- Ba3Fe2HfO9 (space group P-3m1, No. 164): LDA+U largest local spin magnetic moment μ_spin 3.685 μB
- Ca3Ge3Pt2 (space group P21/m, No. 11), neutral C interstitial defect (C_i), supercell size: 32 atoms, reference: pure elements: PET-OMat-S (machine-learned potential) E_form 2.40 eV
- Cd5PbSe6 (space group R3, No. 146), neutral Cd vacancy defect (v_Cd) (site 2 of 3), supercell size: 24 atoms, reference: pure elements: optB86b-vdW (remark: doubtful: it includes the strain energy of another functional's geometry) E_form 2.02 eV
- Au4Ta (space group I4/mmm, No. 139): r²SCAN atomic volume 17.5 Å³ per atom
- NaAgTeI6 (space group R3): r²SCAN+D3(BJ) B_0 14 GPa
- (0 1 0) Cd3MgS2Te2 surface (space group Cm, No. 8), 10.9 Å slab: GGA-PBEsol IP 5.64 eV
- N2VW (space group P3m1, No. 156), neutral W vacancy defect (Va_W) (site 3 of 3), 48 atoms per supercell: r²SCAN average DOS within approximately ±0.4 eV of the Fermi level 0.352 states/eV per atom
- CdHgSTe (space group R3m, No. 160), P replacing S (P_S), sublattice concentration 1/7: HSE calculated largest eigenvalue gap in the neighborhood of the Fermi level 0.202 eV, calculated energy separation between the highest filled and lowest empty states 0.000 eV
- delafossite copper indium oxide: BEEF-vdW calculated largest eigenvalue gap in the neighborhood of the Fermi level 0.281 eV, calculated energy separation between the highest filled and lowest empty states 0.281 eV
- Rh2Co3 (space group R-3m), (10-11) surface, 6.7 Å film: GGA-PBEsol work function φ 4.76 eV
- (1 1 0) Al3NiPtRu surface (space group P4mm, No. 99), 6.4 Å slab: HISS (remark: doubtful) work function φ 4.95 eV
- (1 0 0) Co2Ge2Zr surface (space group I4/mmm, No. 139), 7.5 Å slab: r²SCAN+rVV10 surface energy per unit area 2.56 J/m2
- (1 1 0) PdRhSc2 surface (space group P4/mmm, No. 123), 11.3 Å slab: r²SCAN+SOC (remark: doubtful: it includes the strain energy of another functional's geometry) surface energy per unit area 1.44 J/m2
- (0 1 0) Pb5SSe2Te2 surface (space group I4mm, No. 107), 9.3 Å slab: r²SCAN IP 4.62 eV
- (10-10) Co2Fe2NiPt surface (space group P-3m1, No. 164), 10.5 Å slab: r²SCAN magnetic moment per atom 1.80 Bohr magnetons per atom
- Cs2Sb2Sn (space group C2/c, No. 15), neutral Sb vacancy defect (v_Sb), supercell size: 30 atoms, reference: pure elements: LDA (remark: doubtful: it includes the strain energy of another functional's geometry) E_form 1.11 eV
- Mg3Ni4Ti (space group P4/mmm, No. 123), Ag replacing Ni (Ag_Ni) (9-fold site), sublattice concentration 1/16: r²SCAN energy of substitution 0.89 eV
- (1 0 0) SnZr2 surface (space group P4/nmm, No. 129), 4.1 Å slab: GGA-PBEsol work function φ 3.85 eV
- (1 0 0) HgS3Se2Zn4 surface (space group Imm2, No. 44), 3.9 Å slab: GGA-PBEsol calculated bandgap 1.94 eV
- HfPt3S3Se5 (space group Cm, No. 8), neutral Pt vacancy defect (v_Pt) (site 2 of 3), supercell size: 24 atoms, reference: pure elements: rev-vdW-DF2 (remark: doubtful: it includes the strain energy of another functional's geometry) E_form 3.33 eV
- Zr2Co2Al (space group Immm), (100) surface, 6.0 Å film: r²SCAN surface energy per unit area 2.09 J/m2
- Co2Ni3Pt2 (space group R3m, No. 160), Ag replacing Ni (Ag_Ni) (site 2 of 3), Ag doping level: 8.33%: r²SCAN+rVV10 average DOS within approximately ±0.4 eV of the Fermi level 0.960 states/eV per atom, spin polarization around the Fermi energy -69.04 %, net spin magnetization integrated over the cell 25.22 μB, largest local spin magnetic moment μ_spin 2.081 μB
- Al2CuRu3 (space group P-3m1, No. 164): HSE calculated bandgap 0.00 eV
- AuPd, slab model of the (100) surface, ~9 Å slab cut parallel to {0001} of the hexagonal parent structure, with Ag occupying the outermost Au sites: HSE (remark: doubtful) work function φ 4.83 eV
- (1 0 0) CaCl2-type platinum dioxide surface, 8.9 Å slab: GGA-PBEsol surface energy per unit area 1.72 J/m2
- ordered In0.2Ga0.8N (space group Cm, No. 8), neutral N vacancy defect (v_N) (site 4 of 5), supercell size: 30 atoms, reference: pure elements: GGA-PBEsol E_form 2.36 eV
- Ag3Pt2 (space group I4/mmm, No. 139): GGA-PBEsol atomic volume 15.8 Å³ per atom
- (11-20) Pb3Se2Te surface (space group P-3m1, No. 164), 8.8 Å slab: optB88-vdW IP 4.87 eV
- Sc6Se5Si, slab model of the (010) surface, thickness ≈ 12 Å, indexed as {110} in the underlying cubic cell: HSE average DOS within approximately ±0.2 eV of the Fermi level 0.451 states/eV per atom
- (0 1 0) Al4CuPdY2 surface (space group Amm2, No. 38), 6.4 Å slab: PET-OMAD-S (machine-learned potential) surface energy per unit area 1.45 J/m2
- AgBaCuSb2, slab model of the (100) surface, thickness t ≈ 7 Å (ordered-cell indices), Co substitution at the outermost Cu sites: HSE average DOS within approximately ±0.2 eV of the Fermi level 0.351 states/eV per atom, spin polarization around the Fermi energy 9.43 %, largest local spin magnetic moment μ_spin 1.790 μB
- (0 1 0) IrY3 surface (space group Pnma, No. 62), 4.6 Å slab: r²SCAN+SOC average DOS within approximately ±0.2 eV of the Fermi level 0.775 states/eV per atom